DFT results

r2SCAN on r2SCAN+rVV10 geometries gives a C atom (bonded to O and Ru; one of 2 alike) of intact adsorbed RuCpEt(CO)2 on Al$_2$O$_3$ (amorphous, 7.2 surface OH per nm²) (adsorbed at a surface density of 0.90 × 10¹⁴ per cm²) (remark: one small patch, and a learned potential made the glass; the surface is metastable, as it has a lower form) a C Bader charge (ground state) of 0.97 e, a Bader charge on C in the core-hole state, including the charge of the hole of 0.42 e, an adsorbate's uptake of Bader electrons in response to core ionisation (overstates the charge transfer) of 0.07 and a range (max − min) of C 1s shifts over like atoms in the initial-state approximation of 0.33 eV.